DFT-PBEsol gives BSc3N4 in #44 a hole mass (harmonic mean over directions) of 0.689 m_e. DFT-r2SCAN gives Mg2GaAl3O8 in #160 (+2.4% biaxial strain in the (10-10) plane) a hole mass (harmonic mean over directions) of 1.564 m_e, an energy relative to the unstrained cell of 12.77 meV/atom and a mean in-plane stress, positive in tension of 8.857 GPa. r2SCAN+D4 gives CH7N7O4 in #7 (+3.6% biaxial strain in the (001) plane) (remark: doubtful) a hole mass (harmonic mean over directions) of 5.232 m_e. DFT-PBEsol gives InGaPAs in #25 (+1.6% biaxial strain in the (001) plane) (remark: doubtful: the gap is so narrow that the bands may be inverted) a hole mass (harmonic mean over directions) of 0.059 m_e. AM05 gives MgHg2ZnTe4 in #25 a hole mass (harmonic mean over directions) of 0.142 m_e. TASK gives NaAs3O4I2 in #38 (at 4 GPa) a hole mass (harmonic mean over directions) of 0.515 m_e. EV93 predicts that GeI2 (germanium diiodide) in #186 has a hole mass (harmonic mean over directions) of 1.519 m_e. r2SCAN+rVV10+SOC predicts that Pb5H10N2Te2 in #15 (at 6 GPa) has a hole mass (harmonic mean over directions) of 0.690 m_e. DFT-PBEsol gives Sc2AlGaN4 in #6 (remark: doubtful) a hole mass (harmonic mean over directions) of 1.158 m_e. HLE16 gives β-Li3N in P63/mmc (+4.5% shear strain between [11-20] and [1-100]) a hole mass (harmonic mean over directions) of 1.186 m_e. DFT-r2SCAN predicts that Pb5Mg2Se2Te5 in #160 has a hole mass (harmonic mean over directions) of 0.204 m_e. r2SCAN+rVV10 gives Sn4TeS7 in #156 (+3% biaxial strain in the (0001) plane, other dimensions held) (remark: doubtful) a hole mass (harmonic mean over directions) of 2.348 m_e.